Simulation summary

C on O's site next to Sc on Zr's site in monoclinic ZrO2 in P21/c (charge +1, spin 1, on the O site with 3 Zr at a mean 2.09 Å, about C1 symmetry, nucleus: Zr with 6 O at 2.04 to 2.33 Å and 1 C at 2.46 Å, 2.46 Å from the atom with the most spin) was studied in r²SCAN on HSE06 geometries (remark: the sign means little, as η is near 1), where its quadrupolar coupling constant of ⁹¹Zr equals -38.4 MHz.

Within DD-PBE0 on HSE06 geometries, the (H_{i} + La_{Zr}) complex in hafnium zirconium oxide (HfZrO4) in Pc (polar orthorhombic phase, Hf and Zr in alternate (001) planes, charge -1, spin 1/2, about C1 symmetry, nucleus: Zr with 7 O at 2.08 to 2.21 Å, 3.29 Å from the atom with the most spin) (remark: not checked against measurements; this charge is never the stable one; the sign means little, as η is near 1) is found to have a quadrupolar coupling constant of ⁹¹Zr of -11.4 MHz.

The (N_{O} + Al_{Si}) complex in zircon (ZrSiO4) (charge +3, spin 1/2, about C1 symmetry, nucleus: Zr with 8 O at 2.08 to 2.65 Å, 3.44 Å from the atom with the most spin) was studied in HSE06, where its quadrupolar coupling constant of ⁹¹Zr equals -42.7 MHz, its electric field gradient asymmetry parameter equals 0.25, its net spin within the atom's Voronoi cell equals 0.012 electrons, its PAW-sphere s spin population of the atom equals 0.001 electrons, its p contribution to the site's PAW-sphere spin magnetisation equals 0.001 electrons and its integrated d spin density inside the atomic PAW sphere equals 0.006 electrons.

The (Zr_{Al} + B_{Al}) complex in wurtzite AlN in P6_3mc (charge 0, spin 1/2, about C1 symmetry, nucleus: Zr with 5 N at 2.08 to 2.77 Å, part of the defect and with the most spin) was studied in HSE06 (remark: not checked against measurements), where its quadrupolar coupling constant of ⁹¹Zr equals -24.1 MHz and its electric field gradient asymmetry parameter equals 0.69.